Simulation summary

Ru [P63/mmc], Cl-N pair (Cl off-centre on a vacant Ru site and interstitial N), 96-site supercell, 2.50 Å apart, sharing no host neighbours, Cl beside 3 Ru, N beside 5 Ru by DFT-r2SCAN (remark: not checked against measurements; may include binding to the vacancy beside Cl; the interaction reaches far, so further shells and periodic images may matter) → pair binding energy (positive when binding is favorable) 1.074 eV
copper [Fm-3m, no. 225], substitutional Ta-Ta pair on Cu sites, 108-site supercell, pair separation 4.42 Å, lattice-site separation 4.37 Å, 2 common host neighbors by RPBE on rescaled r2SCAN geometries (remark: the same calculation in r2SCAN missed its lab check on indium's pairs in Cu and Ag; the interaction reaches far, so further shells and periodic images may matter) → pair binding energy (positive when binding is favorable) 0.195 eV